DFT results

LAK on r2SCAN geometries run on indium zinc oxide (amorphous, 1 In per 3 Zn), Zn atom (with a share of the trapped electrons; neighbours O at 1.92, 1.99 and 2.13 Å; nearest metal Zn at 2.39 Å; 1.83 Å from the defect) at an O vacancy holding one H (charge -1; as H on metal; the missing O was bonded to 1 In and 3 Zn; nearest metals Zn at 1.5 Å, Zn at 1.7 Å, Zn at 1.8 Å, Zn at 2.6 Å and Zn at 2.9 Å) (remark: such values missed their lab check; a learned potential made the glass; metals trap two of the electrons, and in HSE06 such forms are almost never as stable as charge +1) finished: ⁶⁷Zn quadrupolar coupling constant C_Q = 25.2 MHz, η (EFG) = 0.68